Computed values

- Si(110), with one H on each top Si atom, etch step (*Si)(*SiH)2SiH + Cl2(g) → (*SiH)2SiHCl + *SiCl (Cl2 breaking the Si-Si back bond), 1.25 nm² cell: r²SCAN+rVV10 Si-Cl bond length of the shorter new bond in the product structure 2.08 angstrom, length of the new Si-Cl bond in the product, longer of two 2.10 angstrom
- α-cristobalite SiO₂(101) with 4.9 × 10¹⁴ NH₂ cm⁻², etch step (*O)3SiF + HCl(g) → (*O)2SiClF + *OH (HCl breaking the Si-O back bond), lateral cell size: 1.63 nm²: r²SCAN+rVV10 (remark: the surface is metastable, as it has a lower form) newly formed Si–Cl bond distance in the product state 2.04 angstrom, newly formed O–H bond distance in the product state 0.97 angstrom
- β-Si3N4(10-10) with 4.5 NH2 and 4.5 NH per nm², etch step (*N)2SiF2 + HCl(g) → (*N)SiClF2 + *NH (HCl breaking the Si-N back bond; once the site has reacted with 1 HF), 1.32 nm² cell: r²SCAN+rVV10 newly formed Si–Cl bond distance in the product state 2.19 angstrom, newly formed N–H bond distance in the product state 1.01 angstrom